DFT results

r2SCAN+rVV10 shifted to the HSE06 gap gives C<sub>6</sub>N<sub>4</sub>S<sub>2</sub>Cl<sub>2</sub> in P2<sub>1</sub>/c a computed onset energy in excess of the band gap E<sub>g</sub> of 0.14 eV, a direct optical absorption onset E<sub>onset</sub> at 10 μm⁻¹ of 1.85 eV and an ideal PCE at 0.5 μm absorber thickness (direct transitions only) of 13.9 %. r2SCAN+U shifted to the HSE06 gap predicts that SrMoAsO<sub>6</sub> in P312 has a computed onset energy in excess of the band gap E<sub>g</sub> of 0.32 eV, a direct optical absorption onset E<sub>onset</sub> at 10 μm⁻¹ of 3.43 eV, an α at 589 nm (direct transitions only) of 0.00 per μm and an ideal PCE at 0.5 μm absorber thickness (direct transitions only) of 13.6 %. r2SCAN+rVV10 shifted to the HSE06 gap predicts that ordered RbAsSe<sub>1.5</sub>S<sub>0.5</sub> in P1 has a computed onset energy in excess of the band gap E<sub>g</sub> of 0.27 eV, a direct optical absorption onset E<sub>onset</sub> at 10 μm⁻¹ of 2.72 eV, an α at 589 nm (direct transitions only) of 0.00 per μm and an ideal PCE at 0.5 μm absorber thickness (direct transitions only) of 10.6 %. r2SCAN+rVV10 shifted to the HSE06 gap gives C<sub>19</sub>H<sub>15</sub>BBrNO<sub>2</sub> in P-1 a computed onset energy in excess of the band gap E<sub>g</sub> of 0.00 eV, a direct optical absorption onset E<sub>onset</sub> at 10 μm⁻¹ of 2.77 eV, an α at 589 nm (direct transitions only) of 0.00 per μm and an ideal PCE at 0.5 μm absorber thickness (direct transitions only) of 8.1 %. r2SCAN+rVV10 shifted to the HSE06 gap predicts that Cs<sub>2</sub>PuAs<sub>2</sub>O<sub>6</sub> in C2/m has a computed onset energy in excess of the band gap E<sub>g</sub> of 0.08 eV, a direct optical absorption onset E<sub>onset</sub> at 10 μm⁻¹ of 3.13 eV, an α at 589 nm (direct transitions only) of 0.00 per μm and an ideal PCE at 0.5 μm absorber thickness (direct transitions only) of 8.2 %. r2SCAN+rVV10 shifted to the HSE06 gap predicts that CaIrCl6 in C2/m has a computed onset energy in excess of the band gap E<sub>g</sub> of 0.05 eV, a direct optical absorption onset E<sub>onset</sub> at 10 μm⁻¹ of 1.65 eV, an α at 589 nm (direct transitions only) of 2.6 per μm and an ideal PCE at 0.5 μm absorber thickness (direct transitions only) of 28.3 %. r2SCAN+rVV10 shifted to the HSE06 gap predicts that Ba<sub>2</sub>PCl in R-3m has a computed onset energy in excess of the band gap E<sub>g</sub> of 0.01 eV, a direct optical absorption onset E<sub>onset</sub> at 10 μm⁻¹ of 2.52 eV, an α at 589 nm (direct transitions only) of 6.7 per μm and an ideal PCE at 0.5 μm absorber thickness (direct transitions only) of 25.8 %. r2SCAN+rVV10 shifted to the HSE06 gap predicts that LaPoCl in P4/nmm has a computed onset energy in excess of the band gap E<sub>g</sub> of 0.43 eV, a direct optical absorption onset E<sub>onset</sub> at 10 μm⁻¹ of 2.38 eV, an α at 589 nm (direct transitions only) of 4.7 per μm and an ideal PCE at 0.5 μm absorber thickness (direct transitions only) of 20.7 %. r2SCAN shifted to the HSE06 gap + spin-orbit coupling gives Cs2Sc2ZrTe6 in C2/m a computed onset energy in excess of the band gap E<sub>g</sub> of 0.52 eV, a direct optical absorption onset E<sub>onset</sub> at 10 μm⁻¹ of 1.77 eV, an α at 589 nm (direct transitions only) of 22 per μm and an ideal PCE at 0.5 μm absorber thickness (direct transitions only) of 15.1 %. r2SCAN+U shifted to the HSE06 gap gives Mg<sub>2</sub>Ni<sub>3</sub>O<sub>8</sub> in P6<sub>3</sub>mc a computed onset energy in excess of the band gap E<sub>g</sub> of 0.23 eV, a direct optical absorption onset E<sub>onset</sub> at 10 μm⁻¹ of 2.59 eV, an α at 589 nm (direct transitions only) of 0.00 per μm and an ideal PCE at 0.5 μm absorber thickness (direct transitions only) of 14.6 %. r2SCAN+rVV10 shifted to the HSE06 gap predicts that Cs<sub>2</sub>Cu<sub>2</sub>NpSe<sub>4</sub> in C2/m has a computed onset energy in excess of the band gap E<sub>g</sub> of 0.33 eV, a direct optical absorption onset E<sub>onset</sub> at 10 μm⁻¹ of 2.09 eV, an α at 589 nm (direct transitions only) of 11 per μm and an ideal PCE at 0.5 μm absorber thickness (direct transitions only) of 21.9 %. r2SCAN shifted to the HSE06 gap predicts that LiAg3Np2S6 in C2/m has a computed onset energy in excess of the band gap E<sub>g</sub> of 0.04 eV, a direct optical absorption onset E<sub>onset</sub> at 10 μm⁻¹ of 1.87 eV, an α at 589 nm (direct transitions only) of 11 per μm and an ideal PCE at 0.5 μm absorber thickness (direct transitions only) of 29.4 %. r2SCAN shifted to the HSE06 gap predicts that HfFeH<sub>3</sub> in Cmcm has a computed onset energy in excess of the band gap E<sub>g</sub> of 0.40 eV, a direct optical absorption onset E<sub>onset</sub> at 10 μm⁻¹ of 1.39 eV, an α at 589 nm (direct transitions only) of 35 per μm and an ideal PCE at 0.5 μm absorber thickness (direct transitions only) of 20.1 %. r2SCAN shifted to the HSE06 gap predicts that YAgSe2 in P-3m1 has a computed onset energy in excess of the band gap E<sub>g</sub> of 0.47 eV, a direct optical absorption onset E<sub>onset</sub> at 10 μm⁻¹ of 2.59 eV, an α at 589 nm (direct transitions only) of 0.00 per μm and an ideal PCE at 0.5 μm absorber thickness (direct transitions only) of 10.9 %. r2SCAN shifted to the HSE06 gap predicts that Li<sub>5</sub>GeP<sub>3</sub> in P2<sub>1</sub>/c has a computed onset energy in excess of the band gap E<sub>g</sub> of 0.51 eV, a direct optical absorption onset E<sub>onset</sub> at 10 μm⁻¹ of 2.40 eV, an α at 589 nm (direct transitions only) of 2.8 per μm and an ideal PCE at 0.5 μm absorber thickness (direct transitions only) of 15.9 %. r2SCAN shifted to the HSE06 gap gives ordered Rb<sub>0.5</sub>K<sub>0.5</sub>Fe<sub>2</sub>S<sub>3</sub> in Amm2 a computed onset energy in excess of the band gap E<sub>g</sub> of 0.00 eV, a direct optical absorption onset E<sub>onset</sub> at 10 μm⁻¹ of 2.59 eV, an α at 589 nm (direct transitions only) of 0.00 per μm and an ideal PCE at 0.5 μm absorber thickness (direct transitions only) of 12.4 %. r2SCAN+rVV10 shifted to the HSE06 gap gives In2BrCl in Amm2 a computed onset energy in excess of the band gap E<sub>g</sub> of 0.57 eV, a direct optical absorption onset E<sub>onset</sub> at 10 μm⁻¹ of 2.71 eV, an α at 589 nm (direct transitions only) of 4.3 per μm and an ideal PCE at 0.5 μm absorber thickness (direct transitions only) of 17.5 %. r2SCAN+rVV10 shifted to the HSE06 gap gives C<sub>26</sub>H<sub>26</sub>N<sub>2</sub>S<sub>4</sub> in P1 a computed onset energy in excess of the band gap E<sub>g</sub> of 0.02 eV, a direct optical absorption onset E<sub>onset</sub> at 10 μm⁻¹ of 3.33 eV, an α at 589 nm (direct transitions only) of 0.00 per μm and an ideal PCE at 0.5 μm absorber thickness (direct transitions only) of 12.4 %. r2SCAN shifted to the HSE06 gap + spin-orbit coupling gives Ag<sub>2</sub>BiGaS<sub>4</sub> in Pmn2<sub>1</sub> a computed onset energy in excess of the band gap E<sub>g</sub> of 0.29 eV, a direct optical absorption onset E<sub>onset</sub> at 10 μm⁻¹ of 2.19 eV and an ideal PCE at 0.5 μm absorber thickness (direct transitions only) of 19.0 %. r2SCAN shifted to the HSE06 gap + spin-orbit coupling gives C8H20BiCuI5N in P-1 a computed onset energy in excess of the band gap E<sub>g</sub> of 0.05 eV, a direct optical absorption onset E<sub>onset</sub> at 10 μm⁻¹ of 2.94 eV, an α at 589 nm (direct transitions only) of 0.00 per μm and an ideal PCE at 0.5 μm absorber thickness (direct transitions only) of 16.6 %. r2SCAN+rVV10 shifted to the HSE06 gap predicts that Rb<sub>2</sub>SmAcTe<sub>4</sub> in P2/m (remark: 4f levels left out) has a computed onset energy in excess of the band gap E<sub>g</sub> of 0.48 eV, a direct optical absorption onset E<sub>onset</sub> at 10 μm⁻¹ of 2.88 eV, an α at 589 nm (direct transitions only) of 0.00 per μm and an ideal PCE at 0.5 μm absorber thickness (direct transitions only) of 8.4 %. r2SCAN+rVV10 shifted to the HSE06 gap predicts that Ba<sub>11</sub>InSb<sub>9</sub> in Iba2 has a computed onset energy in excess of the band gap E<sub>g</sub> of 0.16 eV, a direct optical absorption onset E<sub>onset</sub> at 10 μm⁻¹ of 1.65 eV, an α at 589 nm (direct transitions only) of 29 per μm and an ideal PCE at 0.5 μm absorber thickness (direct transitions only) of 28.3 %. r2SCAN+rVV10 shifted to the HSE06 gap predicts that Rb2NbBr6 in I4/mmm has a computed onset energy in excess of the band gap E<sub>g</sub> of 0.27 eV, a direct optical absorption onset E<sub>onset</sub> at 10 μm⁻¹ of 3.00 eV, an α at 589 nm (direct transitions only) of 0.16 per μm and an ideal PCE at 0.5 μm absorber thickness (direct transitions only) of 6.3 %. r2SCAN+rVV10 shifted to the HSE06 gap gives Ca<sub>4</sub>AsCl<sub>5</sub> in C2/m a computed onset energy in excess of the band gap E<sub>g</sub> of 0.04 eV, a direct optical absorption onset E<sub>onset</sub> at 10 μm⁻¹ of 3.82 eV, an α at 589 nm (direct transitions only) of 0.00 per μm and an ideal PCE at 0.5 μm absorber thickness (direct transitions only) of 10.4 %. r2SCAN shifted to the HSE06 gap predicts that Sr<sub>2</sub>CeZnS<sub>5</sub> in Cmc2<sub>1</sub> has a computed onset energy in excess of the band gap E<sub>g</sub> of 0.45 eV, a direct optical absorption onset E<sub>onset</sub> at 10 μm⁻¹ of 2.86 eV, an α at 589 nm (direct transitions only) of 0.11 per μm and an ideal PCE at 0.5 μm absorber thickness (direct transitions only) of 13.5 %. r2SCAN+rVV10 shifted to the HSE06 gap gives BaCeAuSe3 in Cmcm a computed onset energy in excess of the band gap E<sub>g</sub> of 0.36 eV, a direct optical absorption onset E<sub>onset</sub> at 10 μm⁻¹ of 3.75 eV, an α at 589 nm (direct transitions only) of 0.00 per μm and an ideal PCE at 0.5 μm absorber thickness (direct transitions only) of 6.3 %. r2SCAN shifted to the HSE06 gap predicts that AgCuS in Cmcm has a computed onset energy in excess of the band gap E<sub>g</sub> of 0.29 eV, a direct optical absorption onset E<sub>onset</sub> at 10 μm⁻¹ of 2.31 eV, an α at 589 nm (direct transitions only) of 7.4 per μm and an ideal PCE at 0.5 μm absorber thickness (direct transitions only) of 25.3 %. r2SCAN+U shifted to the HSE06 gap gives Sr<sub>2</sub>TaVO<sub>6</sub> in P2<sub>1</sub>/c a computed onset energy in excess of the band gap E<sub>g</sub> of 0.58 eV, a direct optical absorption onset E<sub>onset</sub> at 10 μm⁻¹ of 2.94 eV, an α at 589 nm (direct transitions only) of 0.00 per μm and an ideal PCE at 0.5 μm absorber thickness (direct transitions only) of 3.5 %. r2SCAN+U+rVV10 shifted to the HSE06 gap gives CrI<sub>2</sub>·2H<sub>2</sub>O in C2/m a computed onset energy in excess of the band gap E<sub>g</sub> of 0.23 eV, a direct optical absorption onset E<sub>onset</sub> at 10 μm⁻¹ of 4.10 eV, an α at 589 nm (direct transitions only) of 0.00 per μm and an ideal PCE at 0.5 μm absorber thickness (direct transitions only) of 7.8 %. r2SCAN+U shifted to the HSE06 gap predicts that Ba<sub>2</sub>FeWO<sub>6</sub> in R-3m has a computed onset energy in excess of the band gap E<sub>g</sub> of 0.07 eV, a direct optical absorption onset E<sub>onset</sub> at 10 μm⁻¹ of 2.65 eV, an α at 589 nm (direct transitions only) of 0.00 per μm and an ideal PCE at 0.5 μm absorber thickness (direct transitions only) of 13.5 %. r2SCAN+U+rVV10 shifted to the HSE06 gap gives PbMnBr6 in P-31m a computed onset energy in excess of the band gap E<sub>g</sub> of 0.08 eV, a direct optical absorption onset E<sub>onset</sub> at 10 μm⁻¹ of 1.09 eV, an α at 589 nm (direct transitions only) of 7.6 per μm and an ideal PCE at 0.5 μm absorber thickness (direct transitions only) of 25.3 %. r2SCAN shifted to the HSE06 gap predicts that CuAlSeS in I2<sub>1</sub>2<sub>1</sub>2<sub>1</sub> has a computed onset energy in excess of the band gap E<sub>g</sub> of 0.15 eV, a direct optical absorption onset E<sub>onset</sub> at 10 μm⁻¹ of 3.84 eV, an α at 589 nm (direct transitions only) of 0.00 per μm and an ideal PCE at 0.5 μm absorber thickness (direct transitions only) of 7.3 %.